Computed values

C2GePb2Sn in P3m1, no. 156 by PBEsol (remark: doubtful: it includes the strain energy of another functional's geometry) -> heat of formation 1.0 eV per atom
CdCs2O6Te2 in R-3m, no. 166 by PBE+D3(BJ) (remark: doubtful: it includes the strain energy of another functional's geometry) -> heat of formation -1.2 eV per atom
CuO2Sn, nanosheet by PBE+D3 (remark: doubtful: it includes the strain energy of another functional's geometry) -> heat of formation -0.7 eV per atom
S3TaTl in Pnma, no. 62 by LAK (remark: doubtful: it includes the strain energy of another functional's geometry) -> heat of formation -1.0 eV per atom
GeN2Zn in P3m1, no. 156 by LDA (remark: doubtful: it includes the strain energy of another functional's geometry) -> heat of formation -0.3 eV per atom
AlInN3Y in C2/m, no. 12 by MACE-MPA-0 (machine-learned potential) -> heat of formation -0.7 eV per atom
Sn3SSeTe in P3m1 by PET-OMat-S (machine-learned potential) -> heat of formation -0.4 eV per atom
AuZn3 in Pm-3m by PBEsol -> heat of formation -0.2 eV per atom; vs experiment: AuZn3 (Pm-3n): formation enthalpy = -93.8 kJ/mol (298 K)
CoPtSi4 in P4/mmm, no. 123 by optB88-vdW -> heat of formation -0.3 eV per atom
AlNO4 in P3_221, no. 154 by PBEsol -> heat of formation -1.1 eV per atom
TaNb3S8 in P2/m by PBEsol -> heat of formation -1.0 eV per atom
Ge2SbScTe5 in P3m1, no. 156 by LDA+SOC (remark: doubtful: it includes the strain energy of another functional's geometry) -> heat of formation -0.3 eV per atom
KMgN2Sc in P-4m2, no. 115 by PBEsol -> heat of formation -0.9 eV per atom
BrCu2N2V in P-6m2, no. 187 by r2SCAN (remark: doubtful: it includes the strain energy of another functional's geometry) -> heat of formation -0.1 eV per atom
Al6As2PSb3 in P31m by r2SCAN -> heat of formation -0.4 eV per atom
C6MoNbRu4 in P-6m2, no. 187 by PBEsol -> heat of formation 0.3 eV per atom